Simulation summary

| Compound | Symmetry | Case | Method | Result |
|---|---|---|---|---|
| Co2Cu5Al5 | P3m1, No. 156 | Pt on the Co site (next to 6 Al and 6 Co), dopant: Pt, 25% | DFT (LDA) | electronic density of states near the Fermi level (within about 0.4 eV) 0.523 states/eV per atom; electron spin polarization in an energy window around E_F -16.22 %; total spin moment per cell 1.884 μ_B; largest atomic spin magnetic moment 0.735 μ_B |
| BeCd4Te5 | I-4, No. 82 | Tl on the Cd site, substitution level 1/12 | PET-OMat-S+D3(BJ) (machine-learned potential) | substitutional energy 1.01 eV |
| Hf3TiMo4N4 | I4mm, No. 107 | - | MACE-MPA-0 (machine-learned potential) | ΔE_f -1.14 eV atom⁻¹ |
| Li2HfBr6 | P-31m, No. 162 | freestanding sheet, 2-layer | DFT (LDA) | electron affinity 4.23 eV |